an O vacancy with added H near the interface of orthorhombic Hf0.5Zr0.5O2(100) on amorphous SiO2 (5.7 Å into the amorphous SiO2 from interface 1) was studied in HSE06 (remark: one site in one model; a metastable level; the passivant doesn't stay bonded at the defect; includes a wider rearrangement of the stack; its depth differs with its charge; this method missed its lab check), where its defect charge transition energy (+3/+2) above the valence band edge of orthorhombic Hf0.5Zr0.5O2 equals 3.45 eV. an O vacancy with added NH near the interface of orthorhombic Hf0.5Zr0.5O2(100) on amorphous Al2O3 (0.0 Å into the amorphous Al2O3 from interface 1) was studied in TASK (remark: one site in one model; the glass itself may hold the carrier; the passivant doesn't stay bonded at the defect; the same calculation in HSE06 missed its lab check), where its defect charge transition energy (+4/+3) above the valence band edge of orthorhombic Hf0.5Zr0.5O2 equals 0.52 eV and its defect charge transition energy (+3/+2) above the valence band edge of orthorhombic Hf0.5Zr0.5O2 equals 0.91 eV.